Computed values

At the HSEsol level, La$_{2}$ZnTiO$_{6}$ [P2$_{1}$/c] shows a formation energy of -3.21 eV atom⁻¹.

According to r²SCAN, Hf$_{2}$Se$_{3}$ [Cc] has a net spin moment of 0.00 Bohr magnetons per atom.

At the r²SCAN level, Rb2MnO4 [Pnma] shows a crystallographic density D$_{x}$ of 3.75 g cm⁻³, an energy above the lowest-energy combination of other phases of -35 meV atom⁻¹ and an E$_{coh}$ per atom of 4.12 eV atom⁻¹.

According to r²SCAN, AlSnO$_{3}$ [P$\bar{3}$1m] has a calculated bandgap energy of 2.64 eV.